1. amorphous HfO2 with 6.7 OH per nm², Hf(NO3)4 adsorbed on a full inhibitor layer of (dimethylamino)trimethylsilane (bound by SiMe3(NMe2) + H* → SiC3H9* + C2H7N; 2.5 per nm²), less one molecule per cell,, 1.19 nm² cell: transition-state theory on r2SCAN+rVV10 (remark: not checked against measurements; one patch of a glass that a learned potential made; with estimated vibrations) Arrhenius activation energy Ea,des for desorption of the intact molecule, T = 250 °C 2.21 eV, base-10 logarithm of the Arrhenius A factor for non-dissociative desorption in s⁻¹ at 250 °C 21.5, log10 of the first-order rate constant for molecular desorption in s⁻¹ at 150 °C -4.8, log10 of the first-order rate constant for molecular desorption in s⁻¹ at 250 °C 0.2, log10 of the first-order rate constant for molecular desorption in s⁻¹ at 350 °C 3.6
2. bare tungsten(110), WOCl4 adsorbed on a full inhibitor layer of butanethiol (bound by BuSH → C4H9S* + ½ H2; 6.1 per nm²), surface cell area 1.48 nm²: transition-state theory on r2SCAN+rVV10 (remark: not checked against measurements; the adsorbed precursor is ionized, so this holds only at about one per cell; with estimated vibrations) Arrhenius activation energy Ea,des for desorption of the intact molecule, T = 400 °C 1.19 eV, base-10 logarithm of the Arrhenius A factor for non-dissociative desorption in s⁻¹ at 400 °C 16.7, log10 of the first-order rate constant for molecular desorption in s⁻¹ at 250 °C 5.3, log10 of the first-order rate constant for molecular desorption in s⁻¹ at 400 °C 7.8, log10 of the first-order rate constant for molecular desorption in s⁻¹ at 550 °C 9.4
3. bare Ru(0001), HfCl4 adsorbed on a full inhibitor layer of 1,3-diisopropylimidazol-2-ylidene (bound by IiPr → C9H15N2* + ½ H2; 1.9 per nm²), 1.57 nm² cell: transition-state theory on r2SCAN+rVV10 (remark: not checked against measurements; with estimated vibrations) Arrhenius activation energy Ea,des for desorption of the intact molecule, T = 250 °C 0.38 eV, base-10 logarithm of the Arrhenius A factor for non-dissociative desorption in s⁻¹ at 250 °C 16.5, log10 of the first-order rate constant for molecular desorption in s⁻¹ at 150 °C 11.9, log10 of the first-order rate constant for molecular desorption in s⁻¹ at 250 °C 12.8
4. amorphous WO3 with an OH density of 4.1 nm⁻², as a model of native W oxide, MoCl5 adsorbed on a full inhibitor layer of trimethoxy(propyl)silane (bound by Si(nPr)(OMe)3 + H* → SiC5H13O2* + CH4O; 2.0 per nm²), less one molecule per cell,, surface cell area 1.46 nm²: transition-state theory on r2SCAN+rVV10 (remark: not checked against measurements; one patch of a glass that a learned potential made; with estimated vibrations) Arrhenius activation energy Ea,des for desorption of the intact molecule, T = 400 °C 0.85 eV, base-10 logarithm of the Arrhenius A factor for non-dissociative desorption in s⁻¹ at 400 °C 17.3, log10 of the first-order rate constant for molecular desorption in s⁻¹ at 250 °C 9.1, log10 of the first-order rate constant for molecular desorption in s⁻¹ at 400 °C 10.9, log10 of the first-order rate constant for molecular desorption in s⁻¹ at 550 °C 12.1